Simulation summary

a 4-atom Ni cluster on bare MgO(100), lowest flat-lying form | r2SCAN+rVV10 | shortest intracluster Ni–Ni distance 2.27 angstrom | nearest-neighbor distance to a surface O atom 2.00 angstrom | cluster charge by Bader (QTAIM) partitioning -0.38 e | m_s of the cluster (Hirshfeld, net) 0.0 μ_B | energy to detach the cluster from the support with its shape held frozen (positive if bound) 3.70 eV
aqueous-phase scission of the tin–oxygen bond in Sn(OH)3-OSn(OH)3 (a molecular model for SnO2) by the F⁻ ion, plus 4 explicit H2O, etchant conc. 1 M, route beginning with attachment of the incoming group to the metal | r2SCAN-D4/SMD//B3LYP-D4 (remark: this method missed its lab check; includes the metal's uptake of water; the metal may hold too few waters; forms with a further bridge, which can be much lower, were left out) | ΔG(separated reactants → product complex) at 25 °C -97.4 kJ mol⁻¹
gas-phase reaction MoF6 + H2 → MoHF5 + HF | CCSD(T)//PBE0-D3(BJ) (remark: not checked against measurements) | enthalpy of activation, ΔH‡, at T = 298 K for a single step, with separated reactants as the zero of enthalpy 171.1 kJ mol⁻¹
otherwise H-terminated Si(110), band of the twist of SiH2 bonded to two Si (mixed with the rock of SiH3 bonded to Si; one mode per cell) at the reacting site after the step Si2H6(g) → Si2H5* + H* (at two bonded surface atoms (bare Si and bare Si)), in-plane cell area of 1.3 nm² | r2SCAN+rVV10 (remark: the product may have lower forms) | harmonic wavenumber 705 cm⁻¹ | harmonic vibrational frequency upon H-to-D isotopic substitution 514 cm⁻¹
HfO2 in the tetragonal P42/nmc phase with 3.12% gadolinium and 3.12% tantalum substitution on the cation sublattice, fully relaxed, single Hf30GdTaO64 SQS | DFT (PBEsol) (remark: the same calculation in r2SCAN+rVV10 missed its lab check) | energy difference from the polar Pca2_1 phase, E − E(Pca2_1) 65.5 meV per formula unit
amorphous oxide with a metal composition of In:Ga:Zn = 1:3:2, Ga atom (neighbours O at 1.83, 1.88, 1.95 and 2.07 Å; nearest metal Ga at 2.99 Å; 1.67 Å from the defect) at an O vacancy (charge +1; the missing O was bonded to 3 Ga; nearest metals Ga at 1.7 Å, Ga at 1.7 Å, Zn at 3.1 Å, Ga at 3.3 Å and Zn at 3.3 Å) | LAK on r2SCAN geometries (remark: a learned potential made the glass; this form is never the stable one in HSE06) | atomic s spin population ρ_s in the PAW sphere 0.013 electrons | p-electron spin moment of the atom within its PAW sphere 0.024 electrons | on-site d spin population (PAW sphere) 0.013 electrons
nanosheet of WSe2 with 5 layers arranged as AbA BcB AbA CaC AcA, bottom-up stacking notation, uppercase anions | r2SCAN+rVV10 (remark: not checked against measurements) | VBM at Γ relative to the vacuum level above -5.009 eV | VBM weight on layer 1 from the bottom 10 % | VBM weight on layer 2 from the bottom 41 % | VBM weight on layer 3 from the bottom 35 % | VBM weight on layer 4 from the bottom 12 % | VBM weight on layer 5 from the bottom 2 %
La,Y-codoped t-Hf0.5Zr0.5O2 (P42/nmc) with 6.25% La and 6.25% Y on the cation sublattice and 3.12% of O sites vacant for charge compensation, fully relaxed, single Hf14Zr14La2Y2O62 SQS | DFT (PBEsol) (remark: the same calculation in r2SCAN+rVV10 missed its lab check) | energy difference from the polar Pca2_1 phase, E − E(Pca2_1) -12.7 meV per formula unit
wurtzite Al0.75Sc0.25N doped with 8.33% La on the cation sites, (0001) film, +1% biaxial strain, one Al32Sc12La4N48 SQS | r2SCAN+rVV10 | mean Bader charge on Al atoms 2.49 e | mean Bader charge on La atoms 1.80 e | mean Bader charge on Sc atoms 1.89 e | mean Bader charge on N atoms -2.28 e
gaseous V(OMe)2, name: dimethoxovanadium | CCSD(T)//ωB97X-D3(BJ) (remark: not checked against measurements; spin-contaminated) | vertical electron affinity (VEA) 0.25 eV | electron affinity (adiabatic) 0.28 eV | VDE (anion) 0.30 eV
free-standing (01-11) film of 6 cation layers cut from hexagonal (P-3m1) La2O3, hkl for a 3.9 × 3.9 × 6.1 Å cell, 2×1 in-plane cell, +1 H2O per face per 55 Å² | r2SCAN+rVV10 (remark: not checked against measurements) | ⟨M–O⟩ bond length of 3-coordinated surface O atoms 2.33 angstrom | average Bader charge of surface O_3c -1.36 e | ⟨M–O⟩ bond length of 4-coordinated surface O atoms 2.44 angstrom | average Bader charge of surface O_4c -1.38 e | average bond length d_avg between surface OH and its 2 coordinating cations 2.53 angstrom | average q_Bader of surface OH bound to 2 cations -0.77 e
Ca/Si co-doped rocksalt AlN with 16.7% Ca and 16.7% Si on the cation sites, fully relaxed, single Al32Ca8Si8N48 SQS | r2SCAN+rVV10 (remark: not checked against measurements) | cell parameter a 4.249 angstrom
MoCp adsorbed on Mo(110) | rev-vdW-DF2 | q_Bader(ads) -1.11 e | Δφ on adsorption at 1.12 nm² per adsorbate -0.85 eV | upper end of the adsorbate's harmonic vibrational spectrum 3044 cm⁻¹
am-InGaZnO4, O atom (bonded to 2 In, 1 Ga and 1 Zn; 3.10 Å from the defect) at interstitial H (charge -1; as H on metal; nearest metals In at 1.8 Å, In at 2.0 Å, Ga at 3.0 Å, Ga at 3.0 Å and In at 3.1 Å) | r2SCAN meta-GGA (remark: such values missed their lab check; a learned potential made the glass; usually not the lowest form at this charge; includes a lasting rearrangement of the glass) | ¹⁷O quadrupole coupling C_Q (eQV_zz/h) -2.26 MHz | EFG asymmetry parameter η 0.62
Y/F co-substituted rutile TiO2 (1 Ti-site Y and 1 O-site F per 16 f.u.), minimum-energy configuration among those examined, no residual stress, sp. gr. Cm | HSE06 on r2SCAN+rVV10 geometries (remark: not checked against measurements; the rutile cell can't hold a distortion that may lower it) | calculated bandgap 3.47 eV
pentatitanium trisilicide (Ti5Si3) (P63/mcm, no. 193), gold impurity atoms dissolved, element-rich limits at μ_i = μ_i(pure element) or where a vacancy formation energy reaches zero, other compounds neglected | RPBE on r2SCAN geometries (remark: the same calculation in r2SCAN missed its lab check) | equilibrium activation energy Q for diffusion via Ti vacancies in the Ti-rich limit, measured from its lowest-energy site 6.62 eV | Si-rich equilibrium activation enthalpy of diffusion via V_Ti, with its most stable site as the zero of energy 3.70 eV
NH2- and NH-covered beta-phase Si3N4(0001) (6.0 and 6.0 per nm², respectively), surface N atom (bonded to 2 H and Si, and to B of the adsorbate; donating an H bond to N; level with the adsorbate-free surface's top heavy atom) beside intact adsorbed BH3, adsorption density 0.67 nm⁻² | r2SCAN ΔSCF on r2SCAN+rVV10 geometries (remark: its lab check passed, but had no case like this) | N 1s core ionization energy (relative to the vacuum level of the surface with no adsorbate, calibrated using one experimental peak) 403.33 eV | binding energy offset of the nitrogen 1s photoemission peak from the substrate's own peak 2.91 eV | ΔBE_initial(N 1s) vs. substrate peak 2.00 eV | final-state component of the N 1s CLS (referenced to the substrate line) 0.91 eV
a-SiO2 (4.1 Si-CH3/nm²), surface O atom (bonded to 2 Si, and to Hf of the adsorbate; 2.4 Å below the adsorbate-free surface's top heavy atom) beside intact adsorbed Hf(OMe)4, adsorption density 0.69 nm⁻² | r2SCAN on r2SCAN+rVV10 geometries (remark: one small patch, and a learned potential made the glass) | ground-state QTAIM charge of O -1.58 e | atoms-in-molecules (AIM) charge on O with the core vacancy present and its charge counted -0.92 e
non-crystalline Ga-Zn oxide of metal composition Ga:Zn = 5:1, Ga atom (with a share of the trapped electrons; neighbours O at 1.92, 1.92 and 1.93 Å; H at 2.15 Å; nearest metal Ga at 2.44 Å; 1.54 Å from the defect) at an O vacancy holding one H (charge -1; as H on metal; the missing O was bonded to 3 Ga; nearest metals Ga at 1.5 Å, Ga at 1.7 Å, Ga at 1.9 Å, Ga at 3.3 Å and Ga at 3.5 Å) | HSE06 ΔSCF on r2SCAN geometries (remark: not checked against measurements; a learned potential made the glass; metals trap two of the electrons, and in HSE06 such forms are almost never as stable as charge +1; without the cell's charged background, about 0.2 eV higher per unit of positive charge) | Ga 2p core-level binding energy shift relative to the Ga average in the defect-free film -0.47 eV
free pair of neutral helium and zirconium atoms, lowest-energy spin-unrestricted solution found | scalar-relativistic PBE0 (remark: unlike r2SCAN's) | difference between the numbers of majority- and minority-spin electrons at 0.2 Å 4 | difference between the numbers of majority- and minority-spin electrons at 0.6 Å 2 | difference between the numbers of majority- and minority-spin electrons at 1.1 Å 2 | difference between the numbers of majority- and minority-spin electrons at 1.2 Å 2 | difference between the numbers of majority- and minority-spin electrons at 1.3 Å 2
amorphous Al2O3 with 7.2 OH per nm², bis(cyclopentadienyl)dihydridomolybdenum adsorbed on a full inhibitor layer of (dimethylamino)trimethylsilane (bound by SiMe3(NMe2) + H* → SiC3H9* + C2H7N; 2.7 per nm²), less one molecule per cell,, 1.11 nm² cell, gas at 10 Pa | transition-state theory on r2SCAN+rVV10 (remark: not checked against measurements; one patch of a glass that a learned potential made; the slab has a lower form; with estimated vibrations) | log₁₀ of the equilibrium fractional surface coverage of the undissociated molecule at 250 °C, reactions excluded -5.4
gas-phase ion-pair dissociation e⁻ + SiFI3 → SiI3⁺ + F⁻ + e⁻ | B2GP-PLYP-D3(BJ)//ωB97X-D3(BJ) (remark: not checked against measurements) | thermodynamic energy threshold E_thr at 0 K 9.86 eV
a-In-Ga-Zn-O (In:Ga:Zn = 3:1:1) containing an H_i defect, sample mean | DD-PBE0 + transition-state theory with r2SCAN prefactors (remark: a learned potential made the glass; the activation energy is too high, to judge by measurements) | log₁₀ D_eff (cm² s⁻¹) at 100 °C, accounting for trapping in charge state -1, with the Fermi level at the conduction-band minimum -18.6 | log₁₀ D_eff (cm² s⁻¹) at 200 °C, accounting for trapping in charge state -1, with the Fermi level at the conduction-band minimum -14.9 | log₁₀ D_eff (cm² s⁻¹) at 300 °C, accounting for trapping in charge state -1, with the Fermi level at the conduction-band minimum -12.5 | log₁₀ D_eff (cm² s⁻¹) at 400 °C, accounting for trapping in charge state -1, with the Fermi level at the conduction-band minimum -10.9
AbA BaB AcA CbC BcB polytype of 5-layer MoS2, bottom-up stacking notation, uppercase anions | DFT-LDA (remark: not checked against measurements) | atom-averaged electrostatic potential of layer 2 minus that of layer 1 (counting from the bottom) 13.7 mV | atom-averaged electrostatic potential of layer 3 minus that of layer 2 (counting from the bottom) -80.8 mV | atom-averaged electrostatic potential of layer 4 minus that of layer 3 (counting from the bottom) -83.5 mV | atom-averaged electrostatic potential of layer 5 minus that of layer 4 (counting from the bottom) -15.5 mV